{"compound": "β-Sn₃N₄", "method": "DFT-PBEsol", "elastic tensor component C44 [GPa]": 33.88}
{"compound": "La₃FeO₆", "space_group": "#146", "method": "PET-OMat-S (machine-learned potential)", "elastic tensor component C44 [GPa]": 40.21, "Poisson's ratio (Hill)": 0.333}
{"compound": "ordered Cd₀.₂Hg₀.₂Zn₀.₆S", "space_group": "#160", "method": "PET-OMAD-S (machine-learned potential)", "elastic tensor component C44 [GPa]": 21.11}
{"compound": "SrZn₂Cu₃", "space_group": "#191", "method": "PET-OMAD-S (machine-learned potential)", "elastic tensor component C44 [GPa]": 38.20, "max. Γ phonon freq. (computed cell) [1/cm]": 233.3, "mixing energy relative to SrCu₅ and SrZn₅ in the P6/mmm structure [meV/atom]": -21.47, "Poisson's ratio (Hill)": 0.312, "polycrystalline longitudinal sound velocity [km s⁻¹]": 4.210, "v_t (polycrystal) [km s⁻¹]": 2.201}
{"compound": "PtNiCuAl3", "space_group": "R3m", "method": "PET-OMat-S (machine-learned potential)", "elastic tensor component C44 [GPa]": 15.09, "Poisson's ratio (Hill)": 0.426}
{"compound": "CrSn₂", "space_group": "#180", "method": "PET-OMat-S (machine-learned potential)", "elastic tensor component C44 [GPa]": 23.66}
{"compound": "HfZrTiN₃", "space_group": "#156", "method": "PET-MAD-S 1.6 (machine-learned potential)", "elastic tensor component C44 [GPa]": 177.2, "Poisson's ratio (Hill)": 0.238}
{"compound": "YMn₆Si₄Ge₂", "space_group": "#191", "method": "MACE-MPA-0 (machine-learned potential)", "elastic tensor component C44 [GPa]": 82.12, "max. Γ phonon freq. (computed cell) [1/cm]": 395.2, "Poisson's ratio (Hill)": 0.220, "polycrystalline longitudinal sound velocity [km s⁻¹]": 6.029, "v_t (polycrystal) [km s⁻¹]": 3.613, "Debye temperature derived from elastic moduli [K]": 496.5}
{"compound": "ordered ZnS₀.₈Te₀.₂", "space_group": "#119", "method": "Stillinger-Weber (force field)", "elastic tensor component C44 [GPa]": 23.88}
{"compound": "ordered YSc₀.₅Al₀.₅N₂", "space_group": "#160", "method": "PET-OMAD-S (machine-learned potential)", "elastic tensor component C44 [GPa]": 118.4}
{"compound": "Sr₂PbMgNb₂O₉", "space_group": "#164", "method": "MACE-MPA-0 (machine-learned potential)", "elastic tensor component C44 [GPa]": 65.95, "max. Γ phonon freq. (computed cell) [1/cm]": 791.7, "Poisson's ratio (Hill)": 0.275, "polycrystalline longitudinal sound velocity [km s⁻¹]": 6.064, "v_t (polycrystal) [km s⁻¹]": 3.378, "Debye temperature derived from elastic moduli [K]": 470.7}
{"compound": "ZnAlGaSe₄", "space_group": "#82", "method": "SevenNet-0 (machine-learned potential)", "elastic tensor component C44 [GPa]": 27.54, "max. Γ phonon freq. (computed cell) [1/cm]": 328.5, "Poisson's ratio (Hill)": 0.269, "polycrystalline longitudinal sound velocity [km s⁻¹]": 3.763, "v_t (polycrystal) [km s⁻¹]": 2.116, "Debye temperature derived from elastic moduli [K]": 239.7}
{"compound": "ordered AlP₀.₅As₀.₅", "space_group": "#160", "method": "PET-OMat-S (machine-learned potential)", "elastic tensor component C44 [GPa]": 37.73, "Poisson's ratio (Hill)": 0.257, "empirically estimated Vickers hardness [GPa]": 6.440, "polycrystalline longitudinal sound velocity [km s⁻¹]": 6.603, "v_t (polycrystal) [km s⁻¹]": 3.774, "Debye temperature derived from elastic moduli [K]": 444.5}
{"compound": "ScAlCl₆", "space_group": "#148", "method": "PET-OMat-S (machine-learned potential)", "elastic tensor component C44 [GPa]": 32.50}
{"compound": "ordered Mg₀.₂Zn₀.₈O", "space_group": "#160", "method": "MACE-MPA-0+D3(BJ) (machine-learned potential)", "elastic tensor component C44 [GPa]": 35.60}
{"compound": "ScIn₂GaO₆", "space_group": "#187", "method": "SevenNet-l3i5 (machine-learned potential)", "elastic tensor component C44 [GPa]": 68.87, "Poisson's ratio (Hill)": 0.322, "polycrystalline longitudinal sound velocity [km s⁻¹]": 6.360, "v_t (polycrystal) [km s⁻¹]": 3.262, "Debye temperature derived from elastic moduli [K]": 467.1}